Calculated properties

r2SCAN+U predicts that a (010)-oriented double perovskite Ca2CoTeO6 surface (O-terminated, with O beneath) has a surface energy of 1.29 J/m2. DFT (r2SCAN) predicts that a (103)-oriented CaCu2Al5 surface (Immm, #71) (Cu-terminated, with 2 Al beneath) has a surface energy of 1.06 J/m2. DFT (r2SCAN) gives a (10-11)-oriented La2MgRuO6 surface (R-3, #148) (terminated by half a plane of Ru, with O beneath) a surface energy of 1.78 J/m2. DFT (r2SCAN) predicts that a (001)-oriented LaAu2GaSn surface (P4/nmm, #129) (terminated by half a plane of Au, with Sn beneath) has a surface energy of 0.85 J/m2. DFT (r2SCAN) predicts that the (010) surface of RhGa3 (Cmcm) (ending in Ga over 2 Ga) has a surface energy of 1.27 J/m2. DFT (r2SCAN) gives the (010) surface of Ba3SrRu2O9 (C2/c) (ending in 2 Ba (out of Ba2Ru2) over 2 O, 2 O, 2 Ru (out of Ba2Ru2) and 4 O) a surface energy of 1.02 J/m2. DFT (r2SCAN) predicts that the (111) surface of AgF (Pm-3m) (ending in half a plane of Ag over F) has a surface energy of 0.52 J/m2. DFT (r2SCAN) predicts that a (0001)-oriented NaErSe2 surface (R-3m, #166) (terminated by half a plane of Na, with Se beneath) has a surface energy of 0.51 J/m2. r2SCAN+rVV10 gives the (100) surface of SiSeS (P21/c) (ending in Se over S) a surface energy of 0.11 J/m2. DFT (r2SCAN) predicts that a (112)-oriented Ba2AgTeO6 surface (I4/m, #87) (O-terminated, with O and O beneath) has a surface energy of 0.85 J/m2. DFT (r2SCAN) gives a (010)-oriented BaTi2O5 surface (Pnma, #62) (BaTi2O5-terminated, with BaTi2O5 beneath) a surface energy of 0.84 J/m2. DFT (r2SCAN) gives a (100)-oriented Heusler MgNi2In surface (terminated by half a plane of Ni, with MgIn beneath) a surface energy of 1.78 J/m2. DFT (r2SCAN) predicts that a (010)-oriented Ca2Rh2Ga3Sn surface (Cm, #8) (Ca2Rh2Ga3Sn-terminated, with Ca2Rh2Ga3Sn beneath) has a surface energy of 1.23 J/m2. r2SCAN+U gives the (11-1) surface of Ni2P2O7 (C2/m) (ending in half a plane of O over half a plane of O and P) a surface energy of 1.10 J/m2. r2SCAN+rVV10 predicts that a (001)-oriented SeS surface (Fddd, #70) (Se-terminated, with 2 S beneath) has a surface energy of 0.08 J/m2. DFT (r2SCAN) gives a (102)-oriented FePt2Zn surface (P4/mmm, #123) (FePt2Zn-terminated, with FePt2Zn beneath) a surface energy of 1.66 J/m2.